Computed values

- BeCNiY(103) (P4/nmm, No. 129): learned potential, on a structure that it relaxed and DFT didn't N adsorption energy from a machine-learned potential (structure relaxed with the same potential) -2.22 eV, O adsorption energy from a machine-learned potential (structure relaxed with the same potential) -3.38 eV, adsorption energy of N relative to that of O from a machine-learned potential (structures relaxed with the same potential) 1.16 eV
- BaLa3Al4Ge2 (Amm2), (001) surface: PET-MAD, on a structure that it relaxed and DFT didn't N adsorption energy from a machine-learned potential (structure relaxed with the same potential) -1.05 eV
- Ge<sub>4</sub>PbRh<sub>6</sub>(10-10) (P-6m2, No. 187): learned potential, on a structure that it relaxed and DFT didn't N adsorption energy from a machine-learned potential (structure relaxed with the same potential) 1.11 eV, O adsorption energy from a machine-learned potential (structure relaxed with the same potential) 1.05 eV, adsorption energy of N relative to that of O from a machine-learned potential (structures relaxed with the same potential) 0.06 eV
- B2 OsZr(110): PET-MAD, on a structure that it relaxed and DFT didn't N adsorption energy from a machine-learned potential (structure relaxed with the same potential) -1.85 eV
- Ru2Ir2B (P63/mmc), (0001) surface: learned potential, on a structure that it relaxed and DFT didn't N adsorption energy from a machine-learned potential (structure relaxed with the same potential) 0.30 eV, O adsorption energy from a machine-learned potential (structure relaxed with the same potential) 1.00 eV, adsorption energy of N relative to that of O from a machine-learned potential (structures relaxed with the same potential) -0.71 eV
- B<sub>2</sub>LaRh<sub>3</sub>(10-11) (P6/mmm, No. 191): PET-MAD, on a structure that it relaxed and DFT didn't N adsorption energy from a machine-learned potential (structure relaxed with the same potential) -1.69 eV
- C<sub>4</sub>Mo<sub>3</sub>Tc(10-10) (P-6m2, No. 187): learned potential, on a structure that it relaxed and DFT didn't N adsorption energy from a machine-learned potential (structure relaxed with the same potential) -0.57 eV
- GaNNb<sub>3</sub>(130) (Cmcm, No. 63): learned potential, on a structure that it relaxed and DFT didn't N adsorption energy from a machine-learned potential (structure relaxed with the same potential) -1.54 eV
- AlIr<sub>2</sub>Y<sub>2</sub>(001) (Immm, No. 71): learned potential, on a structure that it relaxed and DFT didn't N adsorption energy from a machine-learned potential (structure relaxed with the same potential) -0.69 eV
- B<sub>2</sub>Rh<sub>3</sub>Y(11-21) (P6/mmm, No. 191): PET-MAD, on a structure that it relaxed and DFT didn't N adsorption energy from a machine-learned potential (structure relaxed with the same potential) -1.14 eV
- Ge<sub>4</sub>LaRh<sub>6</sub>(20-21) (P-6m2, No. 187): learned potential, on a structure that it relaxed and DFT didn't N adsorption energy from a machine-learned potential (structure relaxed with the same potential) -0.10 eV, O adsorption energy from a machine-learned potential (structure relaxed with the same potential) -0.37 eV, adsorption energy of N relative to that of O from a machine-learned potential (structures relaxed with the same potential) 0.27 eV
- B2 ZrRu (Pm-3m), (110) surface: PET-MAD, on a structure that it relaxed and DFT didn't N adsorption energy from a machine-learned potential (structure relaxed with the same potential) -1.40 eV
- As<sub>4</sub>PbRh<sub>6</sub>(0001) (P-6m2, No. 187): learned potential, on a structure that it relaxed and DFT didn't N adsorption energy from a machine-learned potential (structure relaxed with the same potential) -0.07 eV, O adsorption energy from a machine-learned potential (structure relaxed with the same potential) 0.62 eV, adsorption energy of N relative to that of O from a machine-learned potential (structures relaxed with the same potential) -0.69 eV
- NiPZr(10-11) (P-6m2, No. 187): PET-MAD, on a structure that it relaxed and DFT didn't N adsorption energy from a machine-learned potential (structure relaxed with the same potential) -1.86 eV
- V3GaN (Cmcm), (001) surface: learned potential, on a structure that it relaxed and DFT didn't N adsorption energy from a machine-learned potential (structure relaxed with the same potential) -1.98 eV
- alpha-Si<sub>2</sub>W(110): learned potential, on a structure that it relaxed and DFT didn't N adsorption energy from a machine-learned potential (structure relaxed with the same potential) -1.03 eV, O adsorption energy from a machine-learned potential (structure relaxed with the same potential) -0.73 eV, adsorption energy of N relative to that of O from a machine-learned potential (structures relaxed with the same potential) -0.30 eV